| Crystal | Symmetry | Case | Functional | Result |
|---|---|---|---|---|
| AgRhF5 | C2/c | - | TM | electronic DOS in a window of about ±0.4 eV centered on the Fermi energy 0.578 states/eV per atom; DOS spin polarization near E$_{F}$ -46.16 %; maximum atom-resolved spin moment 0.441 μ_B |
| Cr3Si-type V$_{3}$Ni | - | Sb$_{Ni}$, 25% Sb | PBEsol | electronic DOS in a window of about ±0.4 eV centered on the Fermi energy 1.392 states/eV per atom |
| Hf$_{4}$Sb$_{2}$AsP | P-3m1 | neutral As$_{i}$, 32-atom cell | r2SCAN | electronic DOS in a window of about ±0.4 eV centered on the Fermi energy 0.324 states/eV per atom |
| Mg$_{2}$FeRh$_{4}$Ge | P4/mmm | - | r2SCAN | electronic DOS in a window of about ±0.4 eV centered on the Fermi energy 0.238 states/eV per atom; DOS spin polarization near E$_{F}$ -0.92 %; maximum atom-resolved spin moment 3.538 μ_B |
| Ca$_{12}$Ag$_{11}$PdAl$_{18}$ | Cm | - | HSE06 | electronic DOS in a window of about ±0.4 eV centered on the Fermi energy 0.388 states/eV per atom |
| Ba$_{2}$S | P4/nmm | - | HSE06 | electronic DOS in a window of about ±0.4 eV centered on the Fermi energy 0.635 states/eV per atom |
| Hf2TaNb3C6 | P-3m1 | - | AM05 | electronic DOS in a window of about ±0.4 eV centered on the Fermi energy 0.310 states/eV per atom |
| Ti$_{2}$Pt$_{2}$S$_{3}$Se$_{5}$ | Pm | neutral V$_{Pt}$ (site 2 of 2), 24-atom cell | BEEF-vdW | electronic DOS in a window of about ±0.4 eV centered on the Fermi energy 0.369 states/eV per atom |